Calculated properties

Task: estimate the DFT-r2SCAN result for silica (SiO2) (#152) (α-quartz, uniaxial compression along [10-10], all other stress components relaxed).
Answer: distance between the Si-O neighbours that the load stretches most (at 0% compressive strain) 1.617 Å, distance between the Si-O neighbours that the load stretches most (at 0.8% compressive strain) 1.617 Å, distance between the Si-O neighbours that the load stretches most (at 2% compressive strain) 1.617 Å, distance between the Si-O neighbours that the load stretches most (at 4% compressive strain) 1.617 Å, distance between the Si-O neighbours that the load stretches most (at 6% compressive strain) 1.617 Å and distance between the Si-O neighbours that the load stretches most (at 8% compressive strain) 1.618 Å